{"formula": "strontium iodide", "sg": "Fm-3m, No. 225", "case": "type: rutile", "xc": "the RPA on a second structure type (on r2SCAN's orbitals)", "relative energy ΔE of the rutile-type structure (RPA) [meV atom⁻¹]": -11, "magnitude of the RPA total-energy difference relative to the rutile phase [meV atom⁻¹]": 11}